Computed values

* monoclinic F4 V1 (space group #14), ultrathin sheet, 2-layer slab: PBE+D3(BJ) largest single-site spin moment (m<sub>max</sub>) 0.977 μB
* trigonal Pt1 S2 (space group #164), ultrathin sheet, 1 ML: rev-vdW-DF2 E<sub>vac</sub> − E<sub>VBM</sub> 6.42 eV
* trigonal C1 Si3 (space group #156), neutral carbon self-interstitial, simulation box of 36 atoms: r²SCAN+D4 DOS near E<sub>F</sub> (about ±0.4 eV) 0.162 states/eV per atom
* cubic Mg3 P4 Sb2 (space group #215), neutral antimony-site vacancy (site 2 of 2), simulation box of 36 atoms: r²SCAN+rVV10 DOS near E<sub>F</sub> (about ±0.4 eV) 0.170 states/eV per atom